{"compound": "MgVAsO2F8", "space_group": "Cm, no. 8", "method": "BEEF-vdW", "formation enthalpy [eV per atom]": -2.53}
{"compound": "LaFCl2", "space_group": "C2/c, no. 15", "method": "DFT-HSE06", "volume per atom [A^3/atom]": 24.2}
{"compound": "V2Ta3", "space_group": "R-3m", "method": "MACE-MPA-0 (machine-learned potential)", "formation enthalpy [eV per atom]": 0.04}
{"compound": "TiNbSiC", "space_group": "P63mc, no. 186", "method": "DFT-PBEsol", "volume per atom [A^3/atom]": 13.1}
{"compound": "ZnNiH3", "space_group": "Pm-3m, no. 221", "method": "PET-OMat-S (machine-learned potential)", "frequency of the lowest Γ-point optical mode (negative values denote imaginary frequencies) [cm⁻¹]": 84.31}
{"compound": "HgGaAlTe3Se", "space_group": "P1, no. 1", "method": "DFT-PBEsol", "harmonic mean of the directional hole effective masses [m₀]": 0.235, "Voigt–Reuss–Hill shear modulus [GPa]": 17.71, "Young's modulus (Voigt–Reuss–Hill average) [GPa]": 44.71, "highest phonon frequency at q = 0 for the cell used in the calculation [cm⁻¹]": 340.9, "excess enthalpy over a mechanical mixture of I-4 HgGaAlTe4 and I-4 HgGaAlSe4 [meV per atom]": 6.645, "Poisson's ratio (Voigt–Reuss–Hill average)": 0.262}
{"compound": "Mg2SnGeO6", "space_group": "R3, no. 146", "method": "PET-OMAD-S (machine-learned potential)", "volume per atom [A^3/atom]": 10.5}
{"compound": "NbRu2Ti", "space_group": "Fm-3m", "method": "r2SCAN-L", "calculated band gap E_g [eV]": 0.00}
{"compound": "Y2AuCuGe2", "space_group": "P3m1", "method": "DFT-PBEsol", "formation enthalpy [eV per atom]": -0.81}
{"compound": "Ti2GeO", "space_group": "R3m, no. 160", "method": "LDA+U", "density of states within about 0.2 eV of the Fermi energy [states/eV per atom]": 0.589, "average v_F [10⁵ m/s]": 2.794}
{"compound": "HfIr2B2", "space_group": "I4/mmm, no. 139", "method": "BEEF-vdW", "density of states within about 0.2 eV of the Fermi energy [states/eV per atom]": 0.254}
{"compound": "MgTiZn", "space_group": "P4/nmm, no. 129", "system": "cell parameters taken from MgHfZn", "method": "DFT-r2SCAN", "density of states within about 0.2 eV of the Fermi energy [states/eV per atom]": 0.679}